DEZ/GaSb(110) (clean surface), coverage 0.63 per nm², reacted: split into ZnC2H5 (on Sb) and C2H5 (on Ga), 1 Zn-C bond opened | HSE06-D3//r2SCAN+rVV10 (remark: the same calculation in r2SCAN+rVV10 missed its lab check; other products may be lower) | energy of reactive adsorption from the gas phase, negative for exothermic adsorption -1.68 eV